Formula & Space group & Theory & Mean vibrational wavenumber of the Sr sublattice [1/cm] & Mean vibrational wavenumber of the Zn sublattice [1/cm] & Mean vibrational wavenumber of the Ti sublattice [1/cm] & Mean vibrational wavenumber of the O sublattice [1/cm] \\
\hline
orthorhombic O7 Sr1 Ti2 Zn2 & Imm2 & DFT-r2SCAN & 139 & 172 & 350 & 424 \\